Simulation summary

* C₃GeSi₃Sn (R3m): PET-OMAD-S (machine-learned potential) mean atomic volume 13.9 Å3/atom
* AgY₄Zn (P4/mmm): GGA-PBEsol mean atomic volume 25.5 Å3/atom
* Mg4Pt3AuSb4 (P-43m): PET-OMAD-S (machine-learned potential) formation energy from the elements -0.64 eV/atom
* S₃Zr (P2₁/m), +2% uniaxial strain along [100], other dimensions held: r²SCAN+D3(BJ) (remark: without LO-TO splitting) highest-frequency Γ mode without LO–TO splitting 542 cm⁻¹; vs lab value: unstrained S3Zr (P21/m): highest zone-centre phonon = 529 cm⁻¹ (298 K, Ag mode, Raman)
* B₃CHf₂ (Imm2): HSE calculated band gap Eg 0.00 eV
* S₃SeTe₂Zr₃ (Cm): HSE06+D3(BJ) calculated band gap Eg 0.86 eV
* AlCr₂Fe (Pmmm): SevenNet-0 (machine-learned potential) mean atomic volume 11.6 Å3/atom
* Mg₄PbSeTe₄ (I4/mmm): HLE17 average electron effective mass 0.31 m_0
* Ga4PAs3 (I-42m): GGA-PBEsol mean atomic volume 22.0 Å3/atom
* Cd₂Cu₂MgSr (P3̄m1): r²SCAN mean atomic volume 22.0 Å3/atom
* HfPt₁₀Ta (C2/m), -3% biaxial strain in the (001) plane: CHGNet 0.3.0 (machine-learned potential) mean atomic volume 15.9 Å3/atom
* Li₃NbO₄ (Imm2): GGA-PBEsol crystallographic density Dx 1.965 g/cm^3, mean nearest-neighbour distance 1.864 angstrom, a 5.768 angstrom, unit-cell parameter b 6.848 angstrom, unit-cell edge length c 7.605 angstrom, mean distance between the Li site and its first-shell neighbors 1.946 angstrom
* keutschite (AgAsCu₂S₄): MACE-MPA-0 (machine-learned potential) compression modulus 56 GPa
* MoSiW (Pmmn): SCAN formation energy from the elements -0.18 eV/atom
* Au₃Nb (P4/mmm): HISS compression modulus 170 GPa
* NaNbO₃ (R3m): GGA-PBEsol ε(0) 67.1; vs lab value: NaNbO3 (perovskite, Pbcm): static permittivity = 350
* Li₂S₂SeSi (Cc): HSE ω_max(Γ) of the simulation cell 592.4 cm⁻¹, E_mix (ref. Li₂SiSe₃ and Li₂SiS₃, both Cc) -10.40 meV/atom
* ordered ZrRhAs₀.₂₅P₀.₇₅ (P4̄3m): r²SCAN average electron effective mass 0.42 m_0
* LaLiSSe₂Sr (Cmcm): HISS+SOC calculated band gap Eg 2.78 eV
* Al₂AuNaSe₄ (I4̄): r²SCAN direction-averaged optical dielectric constant 5.982, directionally averaged long-wavelength refractive index 2.446
* AlLa₂O₆Sc (P6̄m2): r²SCAN formation energy from the elements -3.13 eV/atom
* Fr2LuAgBr6 (Fm-3m): AM05 direction-averaged optical dielectric constant 3.721, directionally averaged long-wavelength refractive index 1.929, birefringence (ne − no) 0.000
* HRbSbSc (P3m1): WC (remark: doubtful) average electron effective mass 2.45 m_0
* OPTa (P2₁/c): r²SCAN formation energy from the elements -1.52 eV/atom